BiPd2Te3 in P-3m1, #164, I_Te center, on 1 of 18 sublattice sites; r²SCAN+SOC; density of states N(E) averaged over approximately EF ± 0.4 eV: 0.458 states/eV per atom
InMn3Ti5 in Imm2, #44; r²SCAN; density of states N(E) averaged over approximately EF ± 0.4 eV: 0.862 states/eV per atom
WTaS4 in P-6m2, #187, Nb_W center, on 1 of 4 sublattice sites; rev-vdW-DF2; density of states N(E) averaged over approximately EF ± 0.4 eV: 0.476 states/eV per atom
Hf6AlInP2 in Amm2; PBEsol; density of states N(E) averaged over approximately EF ± 0.4 eV: 0.638 states/eV per atom; energy relative to the composition-weighted average of Hf3AlP and Hf3InP in their Cmcm forms: -3.644 meV/atom
Al2Co3Mo3 in R32, #155, Si_Al center, on 1 of 8 sublattice sites; HSE06; density of states N(E) averaged over approximately EF ± 0.4 eV: 0.628 states/eV per atom
Ag4Al3 in I4mm, Si substituting for Al (site 1 of 3), 1 in 15; PBEsol (remark: doubtful); density of states N(E) averaged over approximately EF ± 0.4 eV: 0.334 states/eV per atom
Ta3Nb3As2P4 in Imm2; r²SCAN; density of states N(E) averaged over approximately EF ± 0.4 eV: 0.189 states/eV per atom
MgCu2SbS4 in I-42m, Li substituting for Cu, 1 in 8; rev-vdW-DF2; density of states N(E) averaged over approximately EF ± 0.4 eV: 0.327 states/eV per atom
BiPd7As2 in Fmmm, #69; PBEsol; density of states N(E) averaged over approximately EF ± 0.4 eV: 0.467 states/eV per atom
Mo3NbS8 in Cm, #8; r²SCAN+D3(BJ); density of states N(E) averaged over approximately EF ± 0.4 eV: 0.280 states/eV per atom
Pt3MnSb8 in R-3, #148; r²SCAN (remark: not the ground state); density of states N(E) averaged over approximately EF ± 0.4 eV: 0.204 states/eV per atom; near-EF spin polarization: -7.22 %; largest local magnetic moment (spin contribution): 3.244 μ_B
ReNbS2Te2 in Imm2, #44, Va_S^0 center (next to 2 Nb and 1 Re), supercell of 36 atoms; HSE06; density of states N(E) averaged over approximately EF ± 0.4 eV: 0.355 states/eV per atom
Hf2TaAg in Ama2; PBEsol; density of states N(E) averaged over approximately EF ± 0.4 eV: 0.756 states/eV per atom; energy relative to the composition-weighted average of Ta3Ag and Hf3Ag in their Pm-3n forms: -17.68 meV/atom
ordered Sn0.4Si0.1Ge0.5 in Cm, #8, Va_Sn^0 center (site 3 of 4), supercell of 30 atoms; r²SCAN; density of states N(E) averaged over approximately EF ± 0.4 eV: 0.204 states/eV per atom
CoIr2Ru in I-4m2, #119, Pt_Ru center, dopant: Pt, 20%; PBEsol; density of states N(E) averaged over approximately EF ± 0.4 eV: 1.233 states/eV per atom
CdSiAs2 in P-4m2, #115, B_Si center, on 1 of 8 sublattice sites; PBEsol; density of states N(E) averaged over approximately EF ± 0.4 eV: 0.248 states/eV per atom
Mg4Y5Ag in P4/mmm, neutral Y vacancy (site 2 of 3), 40-atom cell; HSE12; density of states N(E) averaged over approximately EF ± 0.4 eV: 0.709 states/eV per atom
AlZnMg6 in C2/m, #12, Mg_Al^0 center, supercell of 32 atoms; PBEsol; density of states N(E) averaged over approximately EF ± 0.4 eV: 0.395 states/eV per atom
Zn6CaSr5 in C2/m, #12, La_Sr center (site 3 of 3), on 1 of 15 sublattice sites; r²SCAN; density of states N(E) averaged over approximately EF ± 0.4 eV: 0.675 states/eV per atom
Au2PdCr in P4/mmm, #123, Au_Pd^0 center, supercell of 32 atoms; r²SCAN+rVV10; density of states N(E) averaged over approximately EF ± 0.4 eV: 0.572 states/eV per atom; near-EF spin polarization: 73.57 %; M_tot per cell: 34.63 μ_B; largest local magnetic moment (spin contribution): 3.904 μ_B
Zn4Cu11CdAu16 in C2/m, #12; rev-vdW-DF2 (remark: doubtful); density of states N(E) averaged over approximately EF ± 0.4 eV: 0.318 states/eV per atom
ordered Ge1.5Si1.5C2 in Imm2, #44, In_Ge center (site 1 of 3), on 1 of 15 sublattice sites; rMS-RPBEl; density of states N(E) averaged over approximately EF ± 0.4 eV: 0.115 states/eV per atom
BiSnAuPd in P3m1, #156, Pd_Au^0 center, supercell of 36 atoms; PBEsol; density of states N(E) averaged over approximately EF ± 0.4 eV: 0.464 states/eV per atom
Sr2Mg5Si3 in P4mm, neutral Si vacancy (site 2 of 3), 30-atom cell; optB88-vdW; density of states N(E) averaged over approximately EF ± 0.4 eV: 0.233 states/eV per atom
TiWHf2O8 in Pm, #6; N12; density of states N(E) averaged over approximately EF ± 0.4 eV: 0.445 states/eV per atom; largest local magnetic moment (spin contribution): 0.005 μ_B
Ni2RhScB in P4/mmm, #123, O_i^0 center, supercell of 30 atoms; r²SCAN; density of states N(E) averaged over approximately EF ± 0.4 eV: 0.490 states/eV per atom
MgZrPd in P31m, neutral Pd vacancy (6-fold site), 27-atom cell; r²SCAN+SOC; density of states N(E) averaged over approximately EF ± 0.4 eV: 0.789 states/eV per atom
Ca2Zn3Ga4Al in P-4m2, neutral Zn vacancy (8-fold site), 30-atom cell; r²SCAN+SOC; density of states N(E) averaged over approximately EF ± 0.4 eV: 0.312 states/eV per atom
Pd3Cu5 in Cmmm, neutral Pd vacancy (next to 10 Cu and 2 Pd), 32-atom cell; r²SCAN; density of states N(E) averaged over approximately EF ± 0.4 eV: 0.413 states/eV per atom
YPd8Ga4 in C2/m, neutral Pd interstitial, 26-atom cell; LDA; density of states N(E) averaged over approximately EF ± 0.4 eV: 0.388 states/eV per atom
Ni3PtY2Si4 in P-4m2, #115, Pb_Si center (site 1 of 3), on 1 of 16 sublattice sites; r²SCAN; density of states N(E) averaged over approximately EF ± 0.4 eV: 0.455 states/eV per atom
Al8Cu3Ni3Ir2 in P4mm, #99, Va_Cu^0 center (next to 8 Al, 5 Cu and 1 Ni), supercell of 32 atoms; HSE06; density of states N(E) averaged over approximately EF ± 0.4 eV: 0.272 states/eV per atom